Computed values

Compound & Space group & System & Theory & Remark & Result \\
\hline
BiScS3 & P21/m, No. 11 & missing Sc atom & HSE06 & - & ε(1−/3−) − Ev 0.72 eV; Ec − ε(1−/3−) 1.10 eV \\
ordered Ga0.5Al0.5Sb & R3m, No. 160 & Si-on-Al substitution, in the growth that favours it most & r2SCAN+rVV10 with HSE06 band edges & - & energy of defect formation with the Fermi level at the gap centre 0.69 eV \\
W2NiB2(011) slab & Immm, No. 71 & top layer Ni, then WB & r²SCAN & - & work function Φ 4.71 eV \\
cubic calcium fluoride & - & H–vacancy complex (H_i–v_Ca) & HSE06 & the host may rearrange around v_Ca–H_i(+1); the host may rearrange around v_Ca(+1); a lower state of v_Ca(+1) may be missing & association energy (Fermi level at the host's own trapped hole's level, energy cost of separating the pair) 0.63 eV \\
TiSn3O8 & Immm, No. 71 & migration of the O vacancy, ion charge: -2, path: the easiest & HSE06 on a learned potential's paths & - & Em 1.22 eV \\
ScAsS(001) slab & Pnma, No. 62 & top layer Sc, then S & r²SCAN & - & scalar surface stress ½ Tr f (positive if tensile) -2.5 N/m \\
rock-salt CsF & Fm-3m & (110) surface, ending in CsF over CsF, from the bulk band edges & HSE06 & - & valence band maximum below the vacuum level 6.79 eV \\
ordered ZnGe0.5Si0.5N2 & P21, No. 4 & Ge antisite on the Zn site, site 2a at 0.41 0.5 0.88 & r2SCAN with HSE06 band edges & - & unpaired-electron count n_unp at a net charge of +2 0.00; unpaired-electron count n_unp at a net charge of +1 1; unpaired-electron count n_unp at a net charge of 0 0.00 \\